Computed values

- SiSn in P6$_3$mc, +2% biaxial strain in the (0001) plane: PET-OMAD-S (machine-learned potential) total energy per atom referenced to zero strain 7.790 meV/atom, average of the two in-plane principal stresses (tension taken as positive) 2.271 GPa
- wolframite-type MgWO4 in P2/c, +1% biaxial strain in the (001) plane: SCAN+rVV10 total energy per atom referenced to zero strain 1.660 meV/atom, average of the two in-plane principal stresses (tension taken as positive) 2.730 GPa
- Cu$_2$SiS$_3$ in Cmc2$_1$, -3% biaxial strain in the (001) plane, other dimensions held: DFT-PBEsol total energy per atom referenced to zero strain 22.32 meV/atom, average of the two in-plane principal stresses (tension taken as positive) -7.427 GPa
- zinc-blende cadmium(II) selenide in F$\bar{4}$3m, -2% biaxial strain in the (110) plane: DFT-PBEsol total energy per atom referenced to zero strain 5.337 meV/atom, average of the two in-plane principal stresses (tension taken as positive) -1.508 GPa
- BAl$_4$As$_4$Sb in I$\bar{4}$m2, +3% shear strain between [100] and [001]: DFT (LDA) total energy per atom referenced to zero strain 3.196 meV/atom, shearing stress (τ) 1.588 GPa
- titanium(IV) selenide in Pbcn, -1.6% biaxial strain in the (001) plane: rMS-RPBEl total energy per atom referenced to zero strain 4.316 meV/atom, average of the two in-plane principal stresses (tension taken as positive) -1.735 GPa
- zinc-blende boron monophosphide in F$\bar{4}$3m, -1% biaxial strain in the (110) plane: DFT-r2SCAN total energy per atom referenced to zero strain 3.495 meV/atom, average of the two in-plane principal stresses (tension taken as positive) -4.699 GPa
- sulfur(VI) oxide in P2$_1$/c, +4.5% shear strain between [001] and [010]: rVV10 total energy per atom referenced to zero strain 0.646 meV/atom, shearing stress (τ) 0.350 GPa
- In$_3$Al$_2$P$_4$Sb in Imm2, +0.8% uniaxial strain along [100]: DFT-r2SCAN total energy per atom referenced to zero strain 0.491 meV/atom, uniaxial stress (tension positive) 0.782 GPa
- Cd$_4$ZnSTe$_4$ in R3m, -0.5% biaxial strain in the (11-20) plane: DFT-r2SCAN total energy per atom referenced to zero strain 0.372 meV/atom, average of the two in-plane principal stresses (tension taken as positive) -0.375 GPa
- zinc-blende cadmium monosulfide in F$\bar{4}$3m, +3% shear strain between [110] and [001]: PET-MAD-S 1.6 (machine-learned potential) total energy per atom referenced to zero strain 1.736 meV/atom, shearing stress (τ) 0.713 GPa
- Cs$_2$LiTlCl$_6$ in Fm$\bar{3}$m, +1.5% biaxial strain in the (001) plane: SevenNet-l3i5 (machine-learned potential) total energy per atom referenced to zero strain 0.767 meV/atom, average of the two in-plane principal stresses (tension taken as positive) 0.267 GPa